DFT results

[PBEsol ΔSCF on r2SCAN+rVV10 geometries] hydroxylated α-Al2O3(0001) slab carrying 15.3 bridging OH groups per square nanometer of surface, Al atom (in AlHO; bonded to O, and to 3 O of the surface) of the adsorbed product of the step (O)2AlCl* + H2O → (O)2Al(OH)* + HCl (earlier: AlCl3 monomer binds at O-H and loses Cl as HCl, then the grafted group loses Cl as HCl to another O-H), adsorbed at an areal density of 0.73/nm² (remark: its lab check passed, but had no case like this; the product may have lower forms): Al 2p3/2 binding energy shift relative to the substrate peak = 0.05 eV